When tetragonal HfCuSi<sub>2</sub> (P4/nmm) is calculated with r²SCAN+rVV10, the share of sunlight that a flat surface absorbs is 44 %, the plasmonic quality −ε1/ε2 at 633 nm is 0.00 and the reflectance at 633 nm is 56 %. When rhombohedral Nb<sub>2</sub>In<sub>7</sub>C (R-3m) is calculated with DFT-r2SCAN, the share of sunlight that a flat surface absorbs is 20 %, the plasmonic quality −ε1/ε2 at 633 nm is 1.08, the reflectance at 633 nm is 81 %, the transmittance of daylight through a film 10 nm thick is 12 %, the contrast of the reflectance between polarisations at 633 nm is 12 points and the mean ε2 of the transitions between bands from 800 to 2500 nm is 93.8. We ran DFT-r2SCAN on orthorhombic CaPdGa (Pnma) and found that its share of sunlight that a flat surface absorbs is 35 %, its plasmonic quality −ε1/ε2 at 633 nm is 0.78, its reflectance at 633 nm is 65 % and its transmittance of daylight through a film 10 nm thick is 38 %. We ran DFT-r2SCAN on NbPt (P4/mmm) and found that its share of sunlight that a flat surface absorbs is 36 %, its plasmonic quality −ε1/ε2 at 633 nm is 0.26, its reflectance at 633 nm is 65 % and its transmittance of daylight through a film 10 nm thick is 15 %. When orthorhombic CoSbTe (Pmn2<sub>1</sub>) is calculated with DFT-r2SCAN, the share of sunlight that a flat surface absorbs is 49 %, the plasmonic quality −ε1/ε2 at 532 nm is 0.00, the reflectance at 532 nm is 52 % and the transmittance of daylight through a film 10 nm thick is 16 %. When tetragonal SrPd<sub>2</sub>Si<sub>2</sub> (I4/mmm) is calculated with DFT-r2SCAN, the share of sunlight that a flat surface absorbs is 36 %, the plasmonic quality −ε1/ε2 at 633 nm is 1.00, the reflectance at 633 nm is 67 %, the transmittance of daylight through a film 10 nm thick is 51 %, the contrast of the reflectance between polarisations at 633 nm is 18 points and the mean ε2 of the transitions between bands from 800 to 2500 nm is 25.8. We ran DFT-r2SCAN on orthorhombic CaPdSn (Pnma) and found that its share of sunlight that a flat surface absorbs is 42 %, its plasmonic quality −ε1/ε2 at 633 nm is 0.18, its reflectance at 633 nm is 53 %, its transmittance of daylight through a film 10 nm thick is 37 %, its contrast of the reflectance between polarisations at 633 nm is 7 points and its ratio of the second-greatest to the greatest of the three principal plasma energies is 1. We ran DFT-r2SCAN on rhombohedral Y<sub>2</sub>Zn<sub>17</sub> (R-3m) and found that its share of sunlight that a flat surface absorbs is 35 %, its plasmonic quality −ε1/ε2 at 350 nm is 0.81, its reflectance at 350 nm is 67 %, its transmittance of daylight through a film 10 nm thick is 14 %, its contrast of the reflectance between polarisations at 350 nm is 0 points and its ratio of the second-greatest to the greatest of the three principal plasma energies is 0.95. When C14 VBe<sub>2</sub> (P6<sub>3</sub>/mmc) is calculated with DFT-r2SCAN, the share of sunlight that a flat surface absorbs is 39 %, the plasmonic quality −ε1/ε2 at 250 nm is 0.29, the reflectance at 250 nm is 44 % and the contrast of the reflectance between polarisations at 250 nm is 6 points. When tetragonal CaTl<sub>2</sub>Sn (P4/mmm) is calculated with DFT-r2SCAN, the share of sunlight that a flat surface absorbs is 19 %, the plasmonic quality −ε1/ε2 at 633 nm is 1.31, the reflectance at 633 nm is 78 % and the transmittance of daylight through a film 10 nm thick is 25 %. When rhombohedral Hf<sub>4</sub>CN<sub>3</sub> (R-3m) is calculated with DFT-r2SCAN, the share of sunlight that a flat surface absorbs is 20 %, the plasmonic quality −ε1/ε2 at 800 nm is 5.90, the reflectance at 800 nm is 94 %, the transmittance of daylight through a film 10 nm thick is 72 %, the contrast of the reflectance between polarisations at 800 nm is 4 points and the ratio of the second-greatest to the greatest of the three principal plasma energies is 1. When Ca3CuZr2N4 (R3m) is calculated with r²SCAN+rVV10, the share of sunlight that a flat surface absorbs is 62 %, the plasmonic quality −ε1/ε2 at 633 nm is 0.00 and the reflectance at 633 nm is 17 %. We ran DFT-PBEsol on trigonal Bi<sub>2</sub>Te (P-3m1) (wavelength: 250, thickness: 10) and found that its share of sunlight that a flat surface absorbs is 24 %, its transmittance of daylight through a film 10 nm thick is 12 %, its width of the hyperbolic range of photon energy is 0.00 eV and its contrast of the reflectance between polarisations at 250 nm is 14 points. We ran DFT-r2SCAN on tetragonal SrAuSn<sub>3</sub> (I4mm) and found that its share of sunlight that a flat surface absorbs is 38 %, its plasmonic quality −ε1/ε2 at 633 nm is 0.00, its reflectance at 633 nm is 55 %, its transmittance of daylight through a film 10 nm thick is 19 %, its contrast of the reflectance between polarisations at 633 nm is 4 points and its redness a* less yellowness b* is 3. We ran r²SCAN+rVV10 on tetragonal ThSbN (P4/nmm) and found that its share of sunlight that a flat surface absorbs is 44 %, its plasmonic quality −ε1/ε2 at 1064 nm is 2.04, its reflectance at 1064 nm is 67 %, its transmittance of daylight through a film 10 nm thick is 69 % and its contrast of the reflectance between polarisations at 1064 nm is 64 points. We ran DFT-r2SCAN on orthorhombic CaW<sub>2</sub>B<sub>6</sub> (Immm) and found that its share of sunlight that a flat surface absorbs is 47 %, its plasmonic quality −ε1/ε2 at 800 nm is 0.03, its reflectance at 800 nm is 52 %, its transmittance of daylight through a film 10 nm thick is 33 % and its contrast of the reflectance between polarisations at 800 nm is 14 points.